Calculated properties

β-Si3N4(0001) with 6.0 NH2 and 6.0 NH per nm², band of the bend of NH bonded to two Si (the highest in wavenumber of 3 such; one mode per cell) at the reacting site after the step N-H* + B2H6 → N-B2H5* + H2, 1.5 nm² cell / r2SCAN+rVV10 (remark: the product may have lower forms) / share of the named motion in the band 77 %
a-Sc2O3, one Kr atom / transition-state theory on rev-vdW-DF2 on r2SCAN+rVV10 geometries (remark: not checked against measurements; a learned potential made the glass; uncertain by an order of magnitude or more; a real film may be far more permeable; in some cells a lower path may be missing, or counted from a lower form of the glass, or one of the path's saddles is unconfirmed, so the barrier may be too low) / log10 of the permeability in mol/(m s Pa) (dilute gas, 25 °C, median over 5 cells) -112.7 / log10 of the permeability in mol/(m s Pa) (dilute gas, 200 °C, median over 5 cells) -76.3 / log10 of the permeability in mol/(m s Pa) (dilute gas, 400 °C, median over 5 cells) -57.9
one He atom on free-standing pristine monolayer 1H-MoSe2, in its well within the opening / RPBE-D3(0) on r2SCAN+rVV10 geometries / size of the largest atomic moment that opposes the main one (in its PAW sphere) 0.65 μB / size of the largest atomic moment (in its PAW sphere) 0.65 μB
amorphous Ga-Zn oxide (Ga:Zn = 1:2), O atom (neighbours Ga at 1.83 Å (which has 4 O), Ga at 1.87 Å (4 O), Zn at 2.03 Å (4 O)), defect-free, quenched sample 6, 1 eV broadening, energy scale calibrated to ZnO's measured peak / LAK with a full core hole on r2SCAN geometries (remark: such values missed their lab check; a learned potential made the glass) / onset of the O K-edge absorption (where the cross-section reaches 0.25 Mb) 532.51 eV / centroid of the O K-edge absorption (over 528 to 548 eV) 538.38 eV / peak energy of the O K-edge absorption (1st of 2 peaks) 534.8 eV / peak energy of the O K-edge absorption (2nd of 2 peaks) 544.1 eV
additional nickel atom in the amorphous HfSiO4 matrix, charge +1, mean over cells / DD-PBE0 on r2SCAN geometries (remark: not checked against measurements; a learned potential made the glass) / barrier to migrate 10 Å from its lowest site 0.92 eV
Ru in P63/mmc, interstitial-substitutional N-S pair (S on the Ru site), 96-site supercell / DFT (r2SCAN) / N-S distance (in the most stable configuration found) 2.53 Å
a-InZnO (In:Zn = 1:2), O atom (bonded to 2 In and 2 Zn; 3.01 Å from the defect) at an O vacancy (charge +2; the missing O was bonded to 2 In and 2 Zn; nearest metals Zn at 2.2 Å, In at 2.5 Å, In at 2.6 Å, Zn at 2.7 Å and Zn at 3.1 Å) / LAK on r2SCAN geometries (remark: such values missed their lab check; a learned potential made the glass; the sign means little, as η is near 1) / quadrupole coupling C_Q of ¹⁷O -3.39 MHz
the gas-phase abstraction Rh(C2H4)2(acac) + Br → Rh(CH3C(O)CHC(CH2)O)(C2H4)2 + HBr, acac: acetylacetonate / PW6B95-D3(BJ)//ωB97X-D3(BJ) (remark: the same calculation in ωB97M-V missed its lab check on transition metals' reaction enthalpies) / reaction enthalpy at 298 K 26.0 kJ/mol
fluorine in-diffusion at Mo(111), the most weakly bound atom of an adsorbed layer of 9.7 F atoms/nm² (5 per cell), with the others left on the surface, from its most stable site up to 2.15 Å deep to that 2.15 to 4.3 Å deep / rev-vdW-DF2 (remark: not checked against measurements; metastable, as a structure with another adatom moved lies lower) / overall barrier (without zero-point energy) 0.43 eV / zero-point correction to the barrier -0.02 eV / rate prefactor (300 °C) 6.9e+12 s⁻¹
solid Ru(C11H17)(C7H5F6) (C11H17 has SMILES CCc1c(C)c(C)[c-](C)c1C, C7H5F6 has SMILES C=C(C=C([CH2-])C(F)(F)F)C(F)(F)F), molecular crystal, space group P21, 2 formula units per primitive cell / PBE0-D4//rev-vdW-DF2 (remark: the same calculation in rev-vdW-DF2 missed its lab check on differences between like compounds; melting and decomposition are ignored; this method overstates metal-organics' vapor pressures, on average over tenfold) / log10 of the vapor pressure in Pa (25 °C) 1.4 / log10 of the vapor pressure in Pa (75 °C) 3.5 / log10 of the vapor pressure in Pa (125 °C) 5.0 / log10 of the vapor pressure in Pa (175 °C) 6.2 / sublimation temperature at a vapor pressure of 1 Torr 314 K
P63mc AlN containing 1.3×10²¹ cm⁻³ of Sn_Al substitutional defects (2.78% of Al sites), periodic array of neutral dopants, at the undoped r2SCAN lattice, no spin-orbit coupling / HSE06 on r2SCAN geometries (remark: not checked against measurements) / mean energy of the majority-spin Sn p level in the conduction band (above the valence band edge) 6.09 eV / bottom of the majority-spin Sn p level in the conduction band (above the valence band edge) 5.88 eV / top of the majority-spin Sn p level in the conduction band (above the valence band edge) 6.28 eV / filling of the majority-spin Sn p level in the conduction band 0.0 % / share on Sn of the majority-spin Sn p level in the conduction band 33 %
pristine (-111) facet of m-HfO2, surface Hf atom (bonded to 6 O, and to N of the adsorbate; 0.9 Å below the adsorbate-free surface's top heavy atom) beside the adsorbed product of the step SiH2(NEt2)2 → SiH2(NEt2)* + NEt2*, coverage 0.76 per nm² / PBEsol ΔSCF on r2SCAN+rVV10 geometries (remark: its lab check passed, but had no case like this; its calibration, in a metal, may not carry over; the product may have lower forms; less sure for a transition metal in a compound) / core-level Hf 4f7/2 binding energy (from the vacuum level of the adsorbate-free surface, calibrated to one measured line) 21.53 eV
interstitial H in amorphous In-Hf oxide (In:Hf = 5:1), charge +1, as a hydroxyl whose O is bonded to In at 2.21 Å, Hf at 2.26 Å, In at 2.50 Å, with the next O 1.75 Å from H / DFT (r2SCAN) (remark: a learned potential made the glass; this method's wavenumbers just missed their lab check) / harmonic O-H stretch wavenumber 3128 cm-1 / O-H bond length 0.995 Å / Bader charge of H 0.62 e
gas-phase reaction MoH2Cp2 + Si(OH)(CH3)(OSiH3)2 → MoH(OSi(CH3)(OSiH3)2)Cp2 + H2, second reactant: a molecular model of a silanol beside a methyl; surface modeled: a low-k organosilicate / ωB97X-D3(BJ) / Mo-H distance (reacting bond in the first reactant) 1.67 Å / Mo-H Mayer bond order (reacting bond in the first reactant) 0.84 / Hirshfeld charge on the Mo in the first reactant 0.35 e / H-O distance (reacting bond in the second reactant) 0.96 Å / H-O Mayer bond order (reacting bond in the second reactant) 0.93
zircon (ZrSiO4), Y–La defect pair (Y_Zr–La_Zr), in its lowest form at each charge / hybrid DFT (HSE06) (remark: the supercell may bias an open shell's anisotropy; it may have changed its form; not checked against measurements) / change in formation energy at +2% biaxial strain in the (001) plane (charge -1, Fermi level at the valence band top) -826 meV
RuSi in Pm-3m, Cr on the Ru site / DFT (r2SCAN) (remark: not checked against measurements; may not be converged with the cell's size) / solution energy (against bulk Cr and bulk Ru) 1.02 eV
layered hexagonal AlN alloyed with Ca and Hf (16.7% and 16.7% of the cation sublattice, respectively), flat layers imposed, clamped to the wurtzite phase's (0001) plane at -1% biaxial strain, one quasi-random Al32Ca8Hf8N48 cell / r2SCAN+rVV10 (remark: not checked against measurements) / energy relative to the wurtzite film 372.7 meV per formula unit
gas-phase ligand-exchange reaction GaF3 + SiCl(CH3)3 → GaClF2 + SiF(CH3)3 / PW6B95-D3(BJ)//ωB97X-D3(BJ) (remark: not checked against measurements) / reaction enthalpy at 298 K -74.8 kJ/mol
Cl-adsorbed Pd(111) (θ = 11.4 Cl/nm², initially adsorbate-free surface), removal of one surface atom as Pd(g), 0.79 nm² cell / rev-vdW-DF2//r2SCAN+rVV10 (remark: not checked against measurements; a rebuilt layer, which a real surface needn't reach; an upper bound; its electronic state is in doubt; r2SCAN+rVV10's magnetism here may be an artefact) / removal energy (at the easiest site found, with any ligands taken from the surface) 4.22 eV
the reaction TiCpCl3* → TiCl3* + (Cp)* on Al-terminated Al3Ti(110) precovered with 7.1 CH3 per nm², 1.4 nm² cell / r2SCAN+rVV10//rev-vdW-DF2 (remark: the same calculation in rev-vdW-DF2 missed its lab check on clean surfaces' barriers; an adsorbed state may be short-lived; the layer has a lower arrangement that the search missed; the program warned about an electronic state; the layer rearranges into a lower form than its reference; the search may have missed a lower arrangement of the layer; the layer is metastable; only an estimate, as no saddle converged) / activation barrier from the adsorbed reactant 3.54 eV
α-cristobalite SiO2(101) slab with single (Q3) silanols at a coverage of 4.9 nm⁻², O atom (in C9H17N2O3Zr; bonded to 2 O) of the adsorbed product of the step O-Zr(C5H5)(NMe2)2* + O3 → O-Zr(NMe2)2(C5H5O3)* (earlier: ZrCp(NMe2)3 binds at O-H and loses NMe2 as HNMe2), coverage 0.61 per nm² / r2SCAN+rVV10 (remark: the product may have lower forms) / shortest bond length O-O 1.43 Å / longest bond length O-O 1.47 Å / height above the adsorbate-free surface's top heavy atom 1.3 Å
amorphous GeS2, reaction S-S + HBr → S-Br + H-S of one molecule with one S-S bond, at one 2.05 Å bond picked for a low transition state, with the attacked S bonded to 1 S and 1 Ge, and the leaving S to 1 S and 1 Ge at an angle of 101° to the bond, in the product / r2SCAN+rVV10 (remark: a learned potential made the glass) / Bader charge of the attacked S -0.27 e / Bader charge of the leaving S -0.30 e / Bader charge of the molecule's Br -0.09 e / Bader charge of the transferred H 0.01 e
a single Zn adatom at a close-packed step of fcc Co(100) / transition-state theory on RPBE (remark: the same calculation in r2SCAN+rVV10 missed its lab check on barriers) / rate per path of descending the step by a hop (25 °C) 8.9e+06 s⁻¹ / rate per path of descending the step by a hop (100 °C) 1.2e+08 s⁻¹ / rate per path of descending the step by a hop (250 °C) 2.5e+09 s⁻¹ / rate per path of descending the step by a hop (400 °C) 1.3e+10 s⁻¹
gaseous SiF(SH), name: fluoro(sulfanyl)silicon / G0W0@ωB97X-D3(BJ)//ωB97X-D3(BJ) (remark: not checked against measurements) / binding energy of occupied level 8 (counted from the highest, with levels of like energy grouped) 23.2 eV / binding energy of occupied level 9 (counted from the highest, with levels of like energy grouped) 37.1 eV